DFT results

Crystal & Space group & Theory & Remark & ΔH$_{mix}$ relative to LaPdZn (Pnma) and LaPdSn (Pnma) [meV/atom] \\
\hline
La2Pd2ZnSn & Pmc21 & r2SCAN+SOC & doubtful: it includes the strain energy of another functional's geometry & 16.70 \\